Calculated properties

Q: What does PBEsol+D3(BJ) give for In3Cu5O4 [C2, #5] (remark: doubtful: it includes the strain energy of another functional's geometry)?
A: The energy of formation is -0.3 eV/atom.

Q: What does optB88-vdW give for Sr3Nb2S7 [C2/m] (remark: doubtful: it includes the strain energy of another functional's geometry)?
A: The energy of formation is -1.8 eV/atom.

Task: estimate the WC result for SnGeSTe [R3m].
Answer: energy of formation -0.3 eV/atom

Task: estimate the DFT (PBE) result for Sm2CrGa8 [P4/mmm, #123].
Answer: energy of formation -0.4 eV/atom

Experimentally, Fe3O4 (Fd-3m) has a formation enthalpy of -1118.4 kJ/mol (magnetite, 298.15 K).
Task: estimate the DFT (PBEsol) result for Fe3O4 (ferrosoferric oxide) [Fd-3m, #227].
Answer: energy of formation -1.2 eV/atom

Q: What does DFT (LDA) give for SrSnO2 [P4mm, #99] (remark: doubtful: it includes the strain energy of another functional's geometry)?
A: The energy of formation is -2.2 eV/atom.

Task: estimate the PET-OMat-S+D3(BJ) (machine-learned potential) result for CsAgMgSe2 [P-4m2, #115].
Answer: energy of formation -0.4 eV/atom

Task: estimate the DFT (PBE) result for Li5InP [P4/mmm, #123].
Answer: energy of formation -0.4 eV/atom

Q: What does PBE+U give for Ba2MnAs2O9 [P2_1/m, #11]?
A: The energy of formation is -2.4 eV/atom.

Q: What does DFT (LDA) give for ordered AlP0.5As0.5 [R3m, #160]?
A: The energy of formation is -0.5 eV/atom.

Task: estimate the TPSS result for PbAl2HfO6 [R32, #155] (remark: doubtful: it includes the strain energy of another functional's geometry).
Answer: energy of formation -2.6 eV/atom

Q: What does DFT (PBE) give for TlAlSiO4 [P6_3, #173]?
A: The energy of formation is -2.5 eV/atom.

Task: estimate the SevenNet-0 (machine-learned potential) result for K2ZnZrSe4 [F-43m, #216].
Answer: energy of formation -0.8 eV/atom

Task: estimate the DFT (PBEsol) result for Pb2HfSnO6 [P4/m, #83].
Answer: energy of formation -2.0 eV/atom

Q: What does DFT (r2SCAN) give for TaSiC2 [P6_3mc, #186] (remark: doubtful: it includes the strain energy of another functional's geometry)?
A: The energy of formation is 0.0 eV/atom.

Q: What does DFT (r2SCAN) give for NbFeP [F-43m, #216]?
A: The energy of formation is -0.6 eV/atom.